Calculated properties

At the r2SCAN level, neutral V_Ca in potassium calcium chloride [#63] (supercell of 30 atoms) (remark: doubtful: the cell, or its vacuum, may be too small for this result) shows a mean outward shift of the defect site's first shell of neighbours of 0.351 Å and a largest shift of a host atom of 0.633 Å.
According to r2SCAN+SOC, a (311)-oriented IrSn2 surface [#225] (d_slab = 5.7 Å) has a surface energy of 1.20 J/m2.
At the PBEsol level, P_O (6-fold site) in 12R-Ba4CeMn3O12 (1 of 36 replaced) (remark: not the ground state; doubtful) shows a net spin moment of the cell of 26 μB.
At the MACE-MPA-0+D3(BJ) (machine-learned potential) level, I_S (site 1 of 4) in Mo4S4Se3Te [#1] (1 of 8 replaced) shows a substitution energy of 1.15 eV.
According to PBE0, BaRh4SO7 [Cm] (middle pair) (remark: doubtful: it includes the strain energy of another functional's geometry) has an interaction energy of the pair (negative for attraction) of 0.273 eV.
At the PBEsol level, GdY3Sc4O12 [#6] shows a longitudinal speed of sound in a polycrystal of 7.297 km/s, a transverse speed of sound in a polycrystal of 3.967 km/s, an elastic Debye temperature of 573.7 K and a hole mass (harmonic mean over directions) of 0.963 m_e.
According to r2SCAN, a (110)-oriented BaPdS2 surface [#63] (d_slab = 11.3 Å) has an ionization potential of 3.44 eV.
At the optB88-vdW level, Nb_Zr in ZrZn3 [#194] (1 of 6 replaced) (remark: doubtful: it includes the strain energy of another functional's geometry) shows a substitution energy of 1.01 eV.